First-principles data

formula  space group  case  method  remark  result
the reactant complex of the gas-phase reaction Si(OCH3)3(CH2CH2CH3) + Si(O)(OSiH3)3 → Si(OCH3)3(CHCH2CH3) + Si(OH)(OSiH3)3  -  doublet; second reactant: a molecular model of a non-bridging oxygen, which is an Si-O radical; surface modeled: silica  ωB97M-V//ωB97X-D3(BJ)  not checked against measurements  enthalpy minus the summed enthalpies of the isolated reactants, all at 298 K -48.1 kJ mol⁻¹
Sr–Te pair (neutral atoms, isolated)  -  lowest electronic state found, relative to the separate atoms  scalar-relativistic CCSD(T)  not checked against measurements  two-body interaction energy at 0.4 Å separation 5450.4 eV; two-body interaction energy at 0.45 Å separation 3878.4 eV; two-body interaction energy at 0.5 Å separation 2862.2 eV; two-body interaction energy at 0.6 Å separation 1667.4 eV; two-body interaction energy at 0.7 Å separation 1001.4 eV; two-body interaction energy at 0.8 Å separation 606.3 eV
Mg-for-Ga substitution at the (21-30) 180° domain wall of wurtzite-structure GaN  -  an IDB* with a kink every 2½ cells, whose step moves those kinks, charge -1, one defect per 87 Å² of wall  r2SCAN+rVV10  not checked against measurements  domain-wall motion barrier without the defect, for the same wall area 1.138 eV
Si3N4  P63/m  β-Si3N4-type structure, in biaxial tension in (10-10), equal strains in the plane, free along its normal  r2SCAN  -  energy relative to the unstrained crystal at 0.8% in-plane biaxial strain 2.1 meV/atom; energy relative to the unstrained crystal at 2% in-plane biaxial strain 12.7 meV/atom; energy relative to the unstrained crystal at 4% in-plane biaxial strain 49.3 meV/atom; energy relative to the unstrained crystal at 6% in-plane biaxial strain 107.3 meV/atom; energy relative to the unstrained crystal at 8% in-plane biaxial strain 183.9 meV/atom; energy relative to the unstrained crystal at 10% in-plane biaxial strain 276.6 meV/atom
dehydrated surface of amorphous SiO2 bearing strained, exposed Si centers and 1.4 free OH groups per square nanometer  -  reaction AsH3 → AsH2* + H* (with the H going to the surface's O, opening one of the surface's Si-O bonds), 1.45 nm² cell  rev-vdW-DF2//r2SCAN+rVV10  r2SCAN+rVV10 missed its lab check on barriers; one patch of a glass that a learned potential made; the slab has a lower form  activation barrier from the adsorbed state 0.99 eV; apparent barrier (transition state vs. separated reactants) 0.64 eV
Cl-terminated Si(001)-(2×1)  -  reaction Ge2H6(g) + Cl* → GeH3* + GeH3Cl(g) (exchange with a surface group; the two bonds swap partners) at a surface Si atom, 2.36 nm² cell  ωB97M-V//r2SCAN+rVV10  not checked against measurements; includes a rearrangement after desorption  ΔE‡_overall, largest rise from any state to a subsequent one, desorption step included 2.40 eV
pristine (-111) facet of m-HfO2  -  surface O atom (bonded to H and 2 Hf; 0.1 Å above the adsorbate-free surface's top heavy atom) beside reacted HCl (split into Cl (on Hf) and H (on O)), coverage 0.76 per nm²  HSE06 ΔSCF on r2SCAN+rVV10 geometries  its lab check passed, but had no case like this; other products may be lower  O 1s core-level binding energy (CLBE, from the surface's pre-adsorption vacuum level, aligned to one measured peak) 537.06 eV; O 1s binding energy shift relative to the substrate peak 1.58 eV
formerly bare TiN(100) after exchanging 1.4 N per nm² for Cl at 3 Cl per N  -  0.71 nm² cell  RPBE//r2SCAN+rVV10  -  electron work function 4.96 eV; work function change relative to the unmodified surface 2.32 eV